{"compound": "Heusler Ru2SnTi", "space_group": "Fm-3m, No. 225", "method": "r2SCAN meta-GGA", "remark": "without LO-TO splitting", "highest phonon wavenumber at q = 0 (without LO–TO splitting) [cm-1]": 231}